crystal, system, functional, remark, "excess energy per surface area (mean of both faces, relative to the crystal and free NH3 at 0 K) [J/m²]", energy relative to the bulk monoclinic (P21/c) phase and free NH3 at 0 K [meV per cation], "energy change from the bare film (per NH3 taken up, negative if favorable) [eV]"
isolated slab with 5 metal-atom layers built from bulk ferroelectric Pca21 HfO₂ in the (111) orientation, "polar c axis, coverage of 3 NH₃ per 45 Å² on each face", PBEsol on r²SCAN+rVV10 geometries, not checked against measurements; includes the effect of the field from its faces' net charge, 0.361, 161.1, -0.992